First-principles data

r2SCAN meta-GGA run on SrLi2Ni intermetallic (space group Cmcm, orthorhombic), constrained to the SrLi2Pd lattice finished: N(E) within ~0.2 eV of EF = 0.409 states/eV per atom, isotropic shear modulus μ (Hill approximation) = 13.02 GPa, VRH Young's modulus = 32.44 GPa, isotropic Poisson ratio (VRH) = 0.246, speed of sound (longitudinal, polycrystalline) = 3.701 km s⁻¹, polycrystalline transverse sound velocity = 2.149 km s⁻¹
optB88-vdW run on TaTcIrGa intermetallic (space group P42/mmc, tetragonal), constrained to the TaTcIrAl lattice finished: N(E) within ~0.2 eV of EF = 0.152 states/eV per atom
HSE06 hybrid DFT run on LaAu5 intermetallic (space group P6/mmm, hexagonal) finished: N(E) within ~0.2 eV of EF = 0.392 states/eV per atom
r2SCAN meta-GGA run on Sc4SiSe3 (space group Cmmm, orthorhombic) finished: N(E) within ~0.2 eV of EF = 0.432 states/eV per atom, isotropic shear modulus μ (Hill approximation) = 54.79 GPa, VRH Young's modulus = 134.8 GPa, isotropic Poisson ratio (VRH) = 0.231, speed of sound (longitudinal, polycrystalline) = 5.897 km s⁻¹, polycrystalline transverse sound velocity = 3.490 km s⁻¹
optB88-vdW run on Ta2CoAg intermetallic (space group Pmm2, orthorhombic), constrained to the Mo2CoAg lattice finished: N(E) within ~0.2 eV of EF = 0.936 states/eV per atom, mean Fermi velocity ⟨vF⟩ = 2.962 10⁵ m/s
GGA-PBEsol run on RuSn8 (space group P-62m) finished: N(E) within ~0.2 eV of EF = 0.545 states/eV per atom
TM run on SrAuIn3 (space group I4mm) finished: N(E) within ~0.2 eV of EF = 0.392 states/eV per atom
r²SCAN+rVV10 run on Pt2Cu7 (space group P-31m) finished: N(E) within ~0.2 eV of EF = 0.393 states/eV per atom
HSE06+D3(BJ) run on niobium dioxide (space group Fmm2, orthorhombic) finished: N(E) within ~0.2 eV of EF = 0.317 states/eV per atom, mean Fermi velocity ⟨vF⟩ = 3.904 10⁵ m/s
TASK run on diiron silicide (space group P-3m1, trigonal) finished: N(E) within ~0.2 eV of EF = 0.723 states/eV per atom, spin polarisation near the Fermi level = -43.39 %, maximum local spin moment = 2.739 μ_B
GGA-PBEsol run on tantalum antimonide Ta5Sb (space group Cmmm, orthorhombic), under an applied pressure of 0.5 GPa finished: N(E) within ~0.2 eV of EF = 0.742 states/eV per atom
DFT-LDA run on MoTiS2Se2 (space group P3m1, trigonal), under uniaxial strain of +3% in the [11-20] direction finished: N(E) within ~0.2 eV of EF = 0.298 states/eV per atom, E_strain = 7.599 meV atom⁻¹, uniaxial normal stress (compression negative) = 4.274 GPa
DFT-LDA run on cadmium platinum gallium germanide Cd3PtGa3Ge2 (space group P-62m, hexagonal), constrained to the Mg3PtGa3Ge2 lattice (remark: doubtful) finished: N(E) within ~0.2 eV of EF = 0.388 states/eV per atom
r2SCAN meta-GGA run on Mg2Y3 intermetallic (space group P4/mmm, tetragonal), under an applied pressure of 6 GPa finished: N(E) within ~0.2 eV of EF = 1.172 states/eV per atom
r2SCAN meta-GGA run on iron cobalt copper boride Fe2CoCuB4 (space group Imm2, orthorhombic), under uniaxial strain of -2.4% in the [100] direction finished: N(E) within ~0.2 eV of EF = 0.424 states/eV per atom, spin polarisation near the Fermi level = -24.93 %, maximum local spin moment = 1.215 μ_B
r2SCAN meta-GGA run on FeRhPd2 intermetallic (space group P4/mmm, tetragonal) finished: N(E) within ~0.2 eV of EF = 0.630 states/eV per atom, mean Fermi velocity ⟨vF⟩ = 4.399 10⁵ m/s, spin polarisation near the Fermi level = -14.22 %, isotropic shear modulus μ (Hill approximation) = 86.15 GPa, VRH Young's modulus = 226.2 GPa, elastic modulus C11 = 270.6 GPa
AM05 run on SrMg2Hg6 intermetallic (space group Immm, orthorhombic) finished: N(E) within ~0.2 eV of EF = 0.379 states/eV per atom
r2SCAN meta-GGA run on La2Ni3MnSn4 (space group P-4m2) (remark: not the ground state) finished: N(E) within ~0.2 eV of EF = 0.567 states/eV per atom, spin polarisation near the Fermi level = -6.94 %, maximum local spin moment = 4.063 μ_B
GGA-PBEsol run on Ge7C (space group P-43m, cubic), ε_biax = -1.6% in the (111) plane finished: N(E) within ~0.2 eV of EF = 0.086 states/eV per atom, E_strain = 6.466 meV atom⁻¹, mean in-plane stress (negative in compression) = -3.222 GPa
AM05 run on Ag3Pd2Sn intermetallic (space group C2, monoclinic), under an applied pressure of 7.5 GPa finished: N(E) within ~0.2 eV of EF = 0.338 states/eV per atom
r2SCAN meta-GGA run on iron cobalt platinum nitride FeCo2PtN (space group P4/mmm, tetragonal), under an applied pressure of 6 GPa finished: N(E) within ~0.2 eV of EF = 0.521 states/eV per atom, spin polarisation near the Fermi level = -67.40 %, maximum local spin moment = 2.910 μ_B
GGA-PBEsol run on PtPd2Tl intermetallic (space group P4/mmm, tetragonal), ε_biax = +0.8% in the (001) plane finished: N(E) within ~0.2 eV of EF = 0.852 states/eV per atom, mean Fermi velocity ⟨vF⟩ = 3.387 10⁵ m/s, E_strain = 0.468 meV atom⁻¹, mean in-plane stress (negative in compression) = 0.881 GPa
r²SCAN+rVV10 run on LaZr2Ir2 intermetallic (space group I4/mmm, tetragonal) finished: N(E) within ~0.2 eV of EF = 0.743 states/eV per atom
GGA-PBEsol run on Hf3SiO (space group Cmcm, orthorhombic), under an applied pressure of 6 GPa finished: N(E) within ~0.2 eV of EF = 0.305 states/eV per atom